First-principles data

r2SCAN predicts that the (10-10) surface of Ca2Mg3Ir [P63/mmc] (5.1 Å film) has a γ_surf of 0.7 J m-2.
r2SCAN predicts that GaMg3 [Pm-3m, no. 221] has an enthalpy of formation of -0.1 eV/atom.
GW (G0W0@r2SCAN) gives MgGeP2 (magnesium germanium phosphide) [Fdd2, no. 43] a theoretical E_gap of 2.2 eV. Experimentally, MgGeP2 (sphalerite, F-43m) has a band gap of 2.0 eV.
TM gives the point defect Re_{W} in Ta3W2 [I4/mmm, no. 139] (1/10 substitution) a near-Fermi-level density of states (DOS, window half-width ≈ 0.4 eV) of 0.873 states/eV per atom.